DFT results

## 4H-SiC, C interstitial adjacent to a substitutional vanadium impurity at the Si site, 4H polytype, charge +1, spin 1, on the quasi-cubic site of Si, about C3v symmetry, nucleus: V with 5 C at 1.75 to 2.24 Å and 3 Si at 2.58 Å, part of the defect and with the most spin
HSE06 hybrid DFT results
remark: transition-metal guests' couplings missed their lab check; the ground state is unsure; the orbital term is left out, and may be large
⁵¹V anisotropic hyperfine coupling constant b (A∥ = A_iso + 2b): 4.88 MHz